DFT results

Task: estimate the DFT-LDA result for a 2D slab of PbZnSe2 (untwisted bilayer, Se facing a hollow of the other layer).
Answer: calculated band gap 0.0 eV

Q: What does DFT-LDA give for LaAg2In2 (I4/mmm) (remark: doubtful: it includes the strain energy of another functional's geometry)?
A: The energy of formation is -0.3 eV per atom.

Q: What does MACE-MPA-0 (machine-learned potential) give for Bi2TaNbO8 (P-1) ((2,2) superlattice)?
A: The shear modulus (Hill average) is 44.21 GPa, the Young's modulus (Hill average) is 114.6 GPa, the Poisson's ratio (Hill average) is 0.297, the longitudinal speed of sound in a polycrystal is 4.327 km/s, the transverse speed of sound in a polycrystal is 2.327 km/s and the elastic Debye temperature is 321.7 K.

Q: What does DFT-LDA give for ScAuCd (P4/mmm) (remark: doubtful: it includes the strain energy of another functional's geometry)?
A: The energy of formation is -0.5 eV per atom.

Task: estimate the DFT (r2SCAN) result for HfNbMn2 (P4/mmm).
Answer: reflectance at 589 nm 55.74 % and refractive index at 193 nm 1.213

Q: What does DFT (PBEsol) give for PbSeS (P2/m) ((1,1) superlattice)?
A: The median energy of the optical transitions is 2.583 eV.

Q: What does SevenNet-l3i5 (machine-learned potential) give for TiPtCuAu (I-4m2)?
A: The bulk modulus is 162 GPa.

Task: estimate the DFT (r2SCAN) result for CoZnGe (Amm2).
Answer: energy of formation 0.0 eV per atom

Task: estimate the MACE-MPA-0 (machine-learned potential) result for Co6NiPt (P4/mmm) (1 + 1 superlattice).
Answer: energy of formation 0.0 eV per atom

Q: What does DFT (r2SCAN) give for BaSrPb4 (P2/m) ((1,1) superlattice)?
A: The density is 7.980 g/cm³, the mean distance to the nearest neighbour is 3.197 Å, the lattice constant a is 5.376 Å, the lattice constant b is 4.895 Å, the lattice constant c is 8.334 Å and the β of the conventional cell is 90.92 °.

Q: What does DFT-LDA give for MnPtNi6 (P4/mmm) ((2,2) superlattice)?
A: The density of states within about 0.4 eV of the Fermi level is 1.446 states/eV per atom, the spin polarisation near the Fermi level is -6.64 %, the largest spin moment on one atom is 2.798 μB, the magnetocrystalline anisotropy (positive for an easy axis) is -0.074 meV/atom, the magnetocrystalline anisotropy per volume (positive for an easy axis) is -1.098 MJ/m³ and the orbital moment of the most magnetic element is 0.020 μB.

Q: What does DFT (r2SCAN) give for TiNi2Pt2 (P2/c) ((2,2) superlattice)?
A: The energy of formation is -0.2 eV per atom.